Compound & Symmetry & System & Theory & Remark & Dissolution energy of Cr with elemental bulk Cr and Si as reference states [eV] \\
\hline
IrSi (iridium monosilicide) & Pnma, orthorhombic & chromium-on-silicon substitution (Cr_Si) & PBEsol on r²SCAN geometries & not checked against measurements & 2.81 \\